Within PBEsol+SOC, Sr2MgZn [P4/mmm] (+1.12% shear strain between [100] and [001]) is found to have a density of states N(E) averaged over approximately E_F ± 0.2 eV of 0.752 states/eV per atom, a mean Fermi speed of 4.258 10⁵ m/s, a total energy per atom referenced to zero strain of 0.281 meV atom⁻¹ and a shear stress σ_s of 0.254 GPa. Within DFT (r2SCAN), Sc4PbGe3 [Cm] is found to have a density of states N(E) averaged over approximately E_F ± 0.4 eV of 0.506 states/eV per atom, a largest normal-mode wavenumber at the simulation cell's Brillouin-zone center of 272.8 1/cm and an enthalpy of mixing ΔH_mix from the Cmcm end members ScPb and ScGe of 67.18 meV atom⁻¹.